When a (10-10) slab of MgPb2S3 (space group P-3m1) (d_slab = 13.8 Å) is calculated with HISS (remark: doubtful: it includes the strain energy of another functional's geometry), the surface energy is 0.4 J/m2.